Task: estimate the r2SCAN+rVV10 and r2SCAN result for HfAg<sub>2</sub>BaS<sub>4</sub> [I222].
Answer: phonon frequency ω of the mode with the highest Raman intensity 366 cm-1, percentage of the total Raman spectral area in the strongest line 30, scattering efficiency of the strongest Raman line 1700 ×10⁻⁹ per cm per sr, sum of the scattering efficiencies of all Raman lines 5800 ×10⁻⁹ per cm per sr and average electronic dielectric constant 6.13

Q: What does r2SCAN meta-GGA give for titanite-type TaAlCaO<sub>5</sub>?
A: The phonon frequency ω of the mode with the highest Raman intensity is 443 cm-1, the percentage of the total Raman spectral area in the strongest line is 17, the scattering efficiency of the strongest Raman line is 48 ×10⁻⁹ per cm per sr, the sum of the scattering efficiencies of all Raman lines is 280 ×10⁻⁹ per cm per sr and the average electronic dielectric constant is 3.66.

Q: What does r2SCAN meta-GGA give for Ca4TbO(BO3)3 [Cm]?
A: The phonon frequency ω of the mode with the highest Raman intensity is 939 cm-1, the percentage of the total Raman spectral area in the strongest line is 14, the scattering efficiency of the strongest Raman line is 11 ×10⁻⁹ per cm per sr, the sum of the scattering efficiencies of all Raman lines is 78 ×10⁻⁹ per cm per sr and the average electronic dielectric constant is 3.03.

Q: What does r2SCAN+rVV10 and r2SCAN give for InNaK<sub>2</sub>As<sub>2</sub> [Ibam]?
A: The phonon frequency ω of the mode with the highest Raman intensity is 168 cm-1, the percentage of the total Raman spectral area in the strongest line is 50, the scattering efficiency of the strongest Raman line is 1200 ×10⁻⁹ per cm per sr, the sum of the scattering efficiencies of all Raman lines is 2500 ×10⁻⁹ per cm per sr and the average electronic dielectric constant is 6.56.

Q: What does r2SCAN meta-GGA give for thallium aluminum molybdate [P-3m1]?
A: The phonon frequency ω of the mode with the highest Raman intensity is 373 cm-1, the percentage of the total Raman spectral area in the strongest line is 31, the scattering efficiency of the strongest Raman line is 220 ×10⁻⁹ per cm per sr, the sum of the scattering efficiencies of all Raman lines is 710 ×10⁻⁹ per cm per sr and the average electronic dielectric constant is 3.26.

Task: estimate the r2SCAN meta-GGA result for Co<sub>2</sub>Sc [Fd-3m].
Answer: phonon frequency ω of the mode with the highest Raman intensity 239 cm-1

Q: What does r2SCAN meta-GGA give for GaCa<sub>6</sub>N<sub>5</sub> [P6<sub>3</sub>/mcm]?
A: The phonon frequency ω of the mode with the highest Raman intensity is 194 cm-1, the percentage of the total Raman spectral area in the strongest line is 56, the scattering efficiency of the strongest Raman line is 1300 ×10⁻⁹ per cm per sr, the sum of the scattering efficiencies of all Raman lines is 2300 ×10⁻⁹ per cm per sr and the average electronic dielectric constant is 5.12.